First-principles data

1. SnAgBaNaTe₂S₂ (C2): HSE06 (remark: doubtful: it includes the strain energy of another functional's geometry) mixing energy relative to NaBaAgSnS₄ and NaBaAgSnTe₄ in the I4̄ structure 18.33 meV per atom